## gas-phase reaction Nb(NMe2)5 + H2O → Nb(NMe2)4(OH) + HNMe2
r2SCAN-D4//PBE0-D3(BJ) results
remark: not checked against measurements
reaction enthalpy at 298 K: -48.6 kJ/mol

## the gas-phase dissociation BOCl2 → BOCl + Cl
B2GP-PLYP-D3(BJ)//ωB97X-D3(BJ) results
remark: not checked against measurements
bond dissociation energy at 0 K: 0.94 eV

## regular Al-O bonding site near the all-amorphous interface of Al2O3 on InGaZn4O7, 1.3 Å into the amorphous Al2O3 from interface 2, total charge 0, reaction: Al-O + H2 → Al-H + H-O
r2SCAN results
remark: one path at one site in one model; more than one step, with one saddle converged; only H's modes are counted, with one too many at the saddle; not checked against measurements
zero-point correction to the forward barrier (with hydrogen): 0.135 eV
zero-point correction to the forward barrier (with deuterium): 0.095 eV
zero-point correction to the reverse barrier (with hydrogen): 0.014 eV
zero-point correction to the reverse barrier (with deuterium): 0.010 eV
zero-point correction to the reaction energy (with hydrogen): 0.121 eV
zero-point correction to the reaction energy (with deuterium): 0.086 eV

## post-reaction complex for the gas-phase ligand metathesis IrF6 + TiCl4 → IrClF5 + TiCl3F, quartet state
ωB97X-D3(BJ) results
Ti-F distance (bond that the reaction forms): 1.73 Å
Ti-F Mayer bond order (bond that the reaction forms): 1.12

## RuAl(110) with 4.0 F per nm² on the terrace, etch step *AlF2 + *F → AlF3(g) (the Al is an adatom, and takes F from the terrace), lateral cell area of 1.00 nm²
transition-state theory on r2SCAN+rVV10 results
remark: not checked against measurements; r2SCAN+rVV10's magnetism here may be an artefact; the products lie above the transition state
log10 of the rate constant of crossing the barrier in s⁻¹ (25 °C): 5.0
log10 of the rate constant of crossing the barrier in s⁻¹ (250 °C): 8.4
log10 of the rate constant of crossing the barrier in s⁻¹ (600 °C): 10.3

## Si (silicon) in Fd-3m, Si PKA, PKA coordinated by 4 Si, 144-atom supercell, 0 K, recoil direction [0.84 -0.49 -1], 15° from the direction to a bonded neighbor, impact parameter 0.6 Å with the Si atom 2.3 Å ahead, single trajectory, PKA energy 14.3 eV
r2SCAN results
remark: not checked against measurements
potential energy over the perfect crystal's (at the trajectory's highest frame): 12.02 eV

## gaseous OsCl⁻, quintet, anion of: osmium monochloride
ωB97M-V//ωB97X-D3(BJ) results
remark: the triplet is spin-contaminated, so the true gap may differ much
electronic energy of the triplet relative to the quintet: 0.62 eV

## acid dissociation C3H3O4⁻ ⇌ C3H2O4²⁻ + H⁺ in aqueous solution, ligand, in any protonation state: malonate
r2SCAN-D4/SMD//B3LYP-D4 with no outer waters and a literature proton hydration energy results
remark: the same calculation in ωB97M-V/SMD missed its lab check; the method's mean absolute error on like measurements is 3.4 log units
pKa at 25 °C: 13.9